Computed values

Crystal, Space group, Case, Functional, Remark, Formation enthalpy [eV], experiment
OZn, Imm2, "Va_O^×, 32-atom supercell at -4.5% equibiaxial strain parallel to (110), O-rich growth conditions", MACE-MPA-0 (machine-learned potential), -, 3.68, -
Al2AuInP4, Pmm2, "P_Au^×, supercell size: 32 atoms, reference: pure elements", PET-OMAD-S (machine-learned potential), -, -0.91, -
ordered Mg0.6Zn0.4O, R-3m, "Va_Mg^× (site 2 of 2), supercell size: 40 atoms, reference: pure elements", PET-OMat-S (machine-learned potential), -, 6.91, -
PtS2Se2Sn, P3m1, "Pt_S^× (next to 3 Sn), supercell size: 24 atoms, reference: pure elements", LDA, doubtful: it includes the strain energy of another functional's geometry, 1.58, -
rhombohedral Sb, R-3m, "H_i^×, supercell size: 32 atoms, reference: pure elements", GGA-PBE, doubtful: it includes the strain energy of another functional's geometry, 1.25, -
B3NP2, Imm2, "B_P^×, supercell size: 30 atoms, reference: pure elements", MACE-MPA-0 (machine-learned potential), -, 1.86, -
Cu2In2S3Se, C2, "neutral Se-on-S antisite (site 1 of 2), 32-atom cell, from the pure elements", GGA-PBEsol, -, 0.28, -
ordered CoGe0.25Si0.75, R3, "Va_Ge^×, supercell size: 32 atoms, reference: pure elements", GGA-PBE, doubtful: it includes the strain energy of another functional's geometry, 1.42, -
wurtzite AlN, P63mc, "O_i^×, in the aluminum-rich limit, using a cell of 36 atoms", r²SCAN, doubtful, 1.46, -
Cl4NRe, I4, "Cl_N^×, supercell size: 24 atoms, reference: pure elements", rev-vdW-DF2, -, -0.83, -
La4O9Y2, P-1, "Va_O^× (site 5 of 5), supercell size: 30 atoms, reference: pure elements", GGA-PBEsol, -, 6.03, -
ordered Ga0.125Al0.875As, C2/m, "Al_i^×, supercell size: 32 atoms, reference: pure elements", GGA-PBEsol, -, 0.96, -
GeSi5N8, Pm, "neutral N vacancy (site 8 of 8), 28-atom cell, from the pure elements", PBE+D3(BJ), doubtful: it includes the strain energy of another functional's geometry, 3.40, -
Cd3SSeTe, P3m1, "neutral Ar interstitial, 24-atom cell, from the pure elements", r²SCAN, -, 2.30, -
Ga3AsN2, Cmc21, "neutral Ga vacancy (3-fold site), 36-atom cell, from the pure elements", LDA, doubtful: it includes the strain energy of another functional's geometry, 5.32, -
diamond-cubic Ge, -, "Va_Ge^×, supercell size: 32 atoms, reference: pure elements", GFN1-xTB (tight binding), -, 1.07, "Ge (diamond cubic, Fd-3m): vacancy formation energy = 2 eV (approximate, charged vacancies, quenching)"
ordered Ge2.5Sn0.5N4, Pm, "Sn_Ge^× (site 2 of 5), supercell size: 28 atoms, reference: pure elements", GGA-PBE, -, 1.40, -
Cu6GaSn, P-6m2, "neutral Cu vacancy (site 2 of 2), 24-atom cell, from the pure elements", GGA-PBEsol, -, 0.62, -
ordered Sc0.75Al0.25N, Pm-3m, "Va_N^× (next to 6 Sc), supercell size: 32 atoms, reference: pure elements", PET-OMAD-S (machine-learned potential), -, 4.20, -
ordered Sn0.5Si2.5N4, Pm, "Sn_i^×, supercell size: 28 atoms, reference: pure elements", GGA-PBEsol, -, 3.90, -
Ti2TaNbRu4, R-3m, "neutral Ti-on-Nb antisite, 32-atom cell, from the pure elements", r²SCAN, -, -1.35, -
GaAl2PAs2, P3m1, "neutral As vacancy (next to 3 Al and 1 Ga), 24-atom cell, from the pure elements", GGA-PBE, -, 3.64, -
La2C3, I-43d, "neutral La vacancy, 40-atom cell, La-rich", r²SCAN, -, 2.01, -
Ba2CoO4, Pnma, "Va_O^× (5-fold site), supercell size: 28 atoms, reference: pure elements", GGA-PBEsol, not the ground state, 2.03, -